Calculated properties

Formula, System, Method, Remark, ¹³⁹La isotropic hyperfine coupling constant [MHz], ¹³⁹La dipolar hyperfine term A_dip (A∥ = A_iso + 2A_dip) [MHz]
A-lanthanum sesquioxide, "Y atom occupying a La lattice site complexed with an Y atom occupying a La lattice site, charge +1, spin 1/2, about Cs symmetry, nucleus: La with 7 O at 2.33 to 2.93 Å, 2.93 Å from the atom with the most spin", HSE06 hybrid DFT, the isotropic part lacks core polarization, -1.50, 2.28